Crystal & Space group & Method & Remark & Room-temperature resistivity [μΩ·cm] \\
\hline
Zr$_2$CBr$_2$ & P$\bar{3}$m1 & DFT-PBEsol & - & 47.9 \\
Au$_4$AgRb & Cmmm & DFT-r2SCAN & - & 13.2 \\
SnRhZr & F$\bar{4}$3m & DFT-r2SCAN & - & 108.0 \\
BiY$_4$NaTe$_4$ & R$\bar{3}$m & DFT-r2SCAN & - & 60.1 \\
GaInPtCa$_2$As$_3$ & P3m1 & DFT-PBEsol & - & 179.5 \\
CaMgZn4Al4Ge4 & P-3m1 & DFT-r2SCAN & - & 13.2 \\
TiHfB$_4$ & Immm & DFT-r2SCAN & - & 6.0 \\
Dy5Ga2Sn9 & Immm & DFT-r2SCAN & - & 36.5 \\
rock-salt scandium monoselenide & Fm$\bar{3}$m & DFT-r2SCAN & - & 66.6 \\
PtSi$_2$ & Fm$\bar{3}$m & DFT-r2SCAN & - & 21.2 \\
Hf$_4$Si$_3$AsTe$_4$ & P$\bar{4}$2m & DFT-r2SCAN & relaxed again to a c axis 6% longer than its try's & 17.8 \\
Ir$_3$Mg$_2$Dy & P$\bar{3}$m1 & DFT-r2SCAN & - & 4.7 \\
Sm3Ni2B2N3 & I4/mmm & DFT-r2SCAN & - & 34.8 \\
LiAg4 & I4/mmm & DFT-r2SCAN & - & 3.5 \\
PaB$_4$ & P4/mbm & DFT-r2SCAN & - & 20.4 \\
InAu$_2$Ag$_3$ & R32 & DFT-r2SCAN & - & 8.4 \\
AuPt$_2$CaB & I4mm & DFT-r2SCAN & - & 26.2 \\
Zn$_5$Cu$_6$Mg & P$\bar{3}$m1 & DFT-r2SCAN & - & 5.1 \\
ReMo$_3$K$_2$O$_{12}$ & Fmmm & DFT-PBEsol & - & 10.7 \\
Os$_4$ReZr$_5$ & C2/m & DFT-r2SCAN & - & 3.1 \\
Ga$_6$Ni$_9$Li$_2$Ge$_2$ & R$\bar{3}$m & DFT-r2SCAN & - & 14.3 \\
Ga$_2$Nb$_3$ & P4/mbm & DFT-PBEsol & - & 17.4 \\
NaNiGa2Al4 & P4/mmm & DFT-r2SCAN & - & 10.6 \\
Cu$_2$PdTe & I4/mmm & DFT-r2SCAN & - & 38.9 \\
TiHfSi & P$\bar{6}$2m & DFT-r2SCAN & - & 27.6 \\
HfLuN$_2$ & R$\bar{3}$m & DFT-r2SCAN & - & 11.7 \\
SnRh & P$\bar{6}$2m & DFT-r2SCAN & - & 6.2 \\
Re$_4$PbO$_{12}$ & Im$\bar{3}$m & DFT-r2SCAN & - & 7.7 \\
Al$_6$Co$_5$Fe$_5$Si$_4$ & I$\bar{4}$ & DFT-PBEsol & - & 3.2 \\
KZr5N6 & P-3m1 & DFT-r2SCAN & - & 67.9 \\
Tb2GeH3 & Cmcm & DFT-r2SCAN & - & 36.1 \\
Al$_2$Zn$_{15}$Y$_2$ & R$\bar{3}$m & DFT-r2SCAN & - & 15.0 \\